1. the gas-phase reaction Al(N(CH3)2)2(iPr-amd) → Al(CH3CH(CH3)NC(CH3)NCHCH3)(N(CH3)2)2 + CH3, iPr-amd: N,N'-diisopropylacetamidinate: a collision-limit estimate on r²SCAN-D4//PBE0-D3(BJ) with Lindemann falloff (remark: not checked against measurements) log k upper limit (base 10, k in s⁻¹) at 300 °C and 100 Pa N<sub>2</sub> -6.1
2. gas-phase reaction Al(hfac)(CH3)2 → Al(hfac)(CH3) + CH3, hfac: hexafluoroacetylacetonate: a collision-limit estimate on r²SCAN-D4//PBE0-D3(BJ) with Lindemann falloff (remark: not checked against measurements) log k upper limit (base 10, k in s⁻¹) at 300 °C and 100 Pa N<sub>2</sub> -3.4
3. gas-phase reaction cyclo[C(CH2CH3)(SiI3)CHCHCHCH] → cyclo[C(CH2CH3)(SiI2)CHCHCHCH] + I: a collision-limit estimate on ωB97M-V//PBE0-D3(BJ) with Lindemann falloff (remark: not checked against measurements) log k upper limit (base 10, k in s⁻¹) at 300 °C and 100 Pa N<sub>2</sub> -8.6
4. gas-phase reaction Al(CH3)2Cl → Al(CH3)Cl + CH3: a collision-limit estimate on PBE0-D3(BJ) with Lindemann falloff (remark: not checked against measurements) log k upper limit (base 10, k in s⁻¹) at 300 °C and 100 Pa N<sub>2</sub> -12.6
5. gas-phase reaction Hf(N(CH3)2)3Cp → Hf(N(CH3)2)2Cp + N(CH3)2: a collision-limit estimate on PBE0-D3(BJ) with Lindemann falloff (remark: not checked against measurements) log k upper limit (base 10, k in s⁻¹) at 300 °C and 100 Pa N<sub>2</sub> -12.4
6. gas-phase reaction CF2CO → CF2 + CO: a collision-limit estimate on ωB97M-V//PBE0-D3(BJ) with Lindemann falloff (remark: not checked against measurements) log k upper limit (base 10, k in s⁻¹) at 300 °C and 100 Pa N<sub>2</sub> 6.9
7. gas-phase reaction AlH2(MeCp) → AlH + MeCpH, MeCpH: 1-methylcyclopentadiene: transition-state theory on r²SCAN-D4//PBE0-D3(BJ) with Lindemann falloff (remark: the same calculation in ωB97M-V missed its lab check on main-group rates; the saddle lies below the separated products; a bond opens before this saddle, over an unknown barrier) log k upper limit (base 10, k in s⁻¹) at 300 °C and 100 Pa N<sub>2</sub> -5.4
8. the gas-phase reaction CoCp2 → CoCp + Cp: a collision-limit estimate on CCSD(T)//PBE0-D3(BJ) with Lindemann falloff (remark: not checked against measurements; a large T1 diagnostic; a ground state's spin is unsure) log k upper limit (base 10, k in s⁻¹) at 300 °C and 100 Pa N<sub>2</sub> -18.1